Computed values

Formula & Symmetry & Functional & Atomic volume [A^3/atom] \\
\hline
Ge$_{4}$HfSn$_{2}$SiO$_{16}$ & P1 & DFT-PBEsol & 16.5 \\